We ran ωB97M-V/SMD//B3LYP-D4 on the first intermediate in the aqueous cleavage of the Si-Sn bond of Si(OH)3-SnH3 (a cluster model of SiGeSn) by F⁻ (3 further explicit waters, etchant at 1 mol/L, associative path; at this point: adduct) and found that its Wiberg index of the scissile Si–Sn bond to the leaving group is 0.62, its IAO partial charge of the central Si is 1.70 e, its IAO atomic charge on the departing Sn atom is 0.10 e and its Wiberg bond index of the newly formed Si–F bond is 0.49. When the surface reaction CH3NHCHCH2_ads → CH3NHCHCH_ads + H_ads on CoSi(100), Co/Si termination is calculated with optB88-vdW//rev-vdW-DF2 (remark: not checked against measurements), the ΔE_rxn (species adsorbed separately) is 0.52 eV. When a C atom (bonded to 2 H and 2 C; one of 2 alike) of intact adsorbed BuSH on bare Mo(110) (coverage 0.89 per nm²) is calculated with r2SCAN+rVV10 (remark: at best metastable, as a reacted form is lower), the d(C–H) is 1.10 Å, the d_C-C is 1.52 Å and the z coordinate relative to the highest non-hydrogen atom of the slab without adsorbate is 4.1 Å. We ran r2SCAN on r2SCAN+rVV10 geometries on an N atom (bonded to 2 H and N, and to Hf of the surface) of intact adsorbed N2H4 on a-HfO2 with OH coverage of 6.7 nm⁻² (coverage 0.84 per nm²) (remark: one small patch, and a learned potential made the glass) and found that its ground-state QTAIM charge of N is -0.84 e, its Bader charge on core-ionised N, counting the hole's positive charge is -0.98 e and its adsorbate's uptake of Bader electrons in response to core ionisation (overstates the charge transfer) is 0.17. When interstitial C in monoclinic ZrO2 (P21/c) (charge +1, spin 1/2, about C1 symmetry, nucleus: Zr with 7 O at 2.04 to 2.26 Å, 3.02 Å from the atom with the most spin) is calculated with PBEsol on HSE06 geometries (remark: this charge is never the stable one; the isotropic part is numerically unsure by about 3 MHz; the isotropic part lacks core polarization), the a_iso(⁹¹Zr) is -20.9 MHz. We ran r2SCAN-D4//ωB97X-D3(BJ) on gaseous RuCl3(OH) (name: trichloro(hydroxo)ruthenium) and found that its electronic energy of the triplet state with respect to the singlet state is 0.18 eV and its electronic energy of the quintet relative to the singlet is 0.03 eV. We ran PBE0-D3(BJ)//ωB97X-D3(BJ) on the gas-phase dissociative electron attachment e⁻ + TaO2Br → TaO2 + Br⁻ (remark: not checked against measurements) and found that its 0 K thermochemical limit for the reaction is 0.63 eV. When a Ni-on-Al antisite defect (Ni_Al) in orthorhombic NiAl3 (Pnma) (site of multiplicity 4 and symmetry .m.) is calculated with PBEsol + dilute-defect thermodynamics with r2SCAN vibrations (remark: not checked against measurements), the lg c_d at thermal equilibrium, 400 °C, stoichiometric material, c_d per lattice site is -10.6, the log10 of the equilibrium defect site fraction (per lattice site) at 400 °C, 0.2 at.% Al excess is -16.8 and the log10 of the equilibrium defect site fraction (per lattice site) at 400 °C, 0.2 at.% Ni excess is -6.0. When decohesion at a (111) layer of interstitial hydrogen atoms in cubic C (Fd-3m) (18.24 H per nm² or 1 per primitive cell of the plane, neutral cell, cut between atomic planes 1.54 Å apart) is calculated with r²SCAN (remark: the electronic state may change as the cut opens; the guests by themselves already part the crystal), the unrelaxed separation energy at an opening displacement of 0.25 Å is 0.004 J/m^2, the unrelaxed separation energy at an opening displacement of 0.45 Å is 0.016 J/m^2, the unrelaxed separation energy at an opening displacement of 0.65 Å is 0.030 J/m^2, the unrelaxed separation energy at an opening displacement of 0.9 Å is 0.047 J/m^2, the unrelaxed separation energy at an opening displacement of 1.4 Å is 0.074 J/m^2 and the unrelaxed separation energy at an opening displacement of 2.2 Å is 0.099 J/m^2. When the reaction AlH(CH3)2I* → AlH(CH3)I* + CH3* on Al-terminated Al3Ti(110) is calculated with RPBE//rev-vdW-DF2 (remark: this method puts whole depositions too far uphill; a bond is so stretched that an adsorbate may be little more than its pieces), the ΔE_rxn (species adsorbed separately) is -0.25 eV. We ran HSE06 (relaxed in HSE06) + transition-state theory with r2SCAN prefactors on an O vacancy in amorphous In-Ga-Zn oxide (In:Ga:Zn = 5:1:3) (mean over samples) (remark: a learned potential made the glass; not checked against measurements) and found that its log10 D_eff [cm²/s] (T = 100 °C, E_F = CBM, trapping at q = 0) is -20.2, its log10 D_eff [cm²/s] (T = 200 °C, E_F = CBM, trapping at q = 0) is -16.2, its log10 D_eff [cm²/s] (T = 300 °C, E_F = CBM, trapping at q = 0) is -13.6 and its log10 D_eff [cm²/s] (T = 400 °C, E_F = CBM, trapping at q = 0) is -11.8. We ran HSE06 on r2SCAN geometries on an O atom (bonded to 3 Ga; 3.82 Å from the defect) at interstitial H (charge -1; as H on metal; nearest metals Zn at 1.7 Å, In at 1.8 Å, In at 2.8 Å, Ga at 3.3 Å and Zn at 3.5 Å) in amorphous InGaZnO4 quenched at 3 K/ps (remark: such values missed their lab check; a learned potential made the glass; usually not the lowest form at this charge) and found that its ¹⁷O C_Q is 4.41 MHz. We ran r²SCAN on wurtzite GaN with Lu on 33.3% of the cation sites ((0001) film at -2% biaxial strain, one quasi-random Ga32Lu16N48 cell) (remark: the same calculation in r2SCAN+rVV10 missed its lab check) and found that its in-plane optical dielectric constant (perpendicular to c) is 5.74 and its ε∞ (E ∥ c) is 5.90. When the Σ15 (5-12)[11-2] symmetric tilt grain boundary in bcc W is calculated with GGA-PBEsol (remark: not checked against measurements), the work of separation is 5.41 J/m^2. When pseudomorphic Pd/Rh(110) is calculated with r2SCAN+rVV10 (remark: this method missed its lab check on wetting; the slab's magnetism may be an artefact; this method wrongly makes the bulk metal magnetic), the energy per atom to add ML 1, referenced to strain-free bulk metal (negative if wetting) is -0.33 eV, the film growth energy per atom for monolayer 2, referenced to the relaxed bulk metal is -0.07 eV, the film growth energy per atom for monolayer 3, referenced to the relaxed bulk metal is 0.06 eV and the formation energy of the first monolayer per unit area, from the bulk metal and the bare substrate is -0.52 J/m^2. When the surface reaction HCHO_ads → HCO_ads + H_ads on CoSi2(110), Co/Si termination is calculated with rev-vdW-DF2 (remark: not checked against measurements), the ΔE_rxn (species adsorbed separately) is 0.61 eV.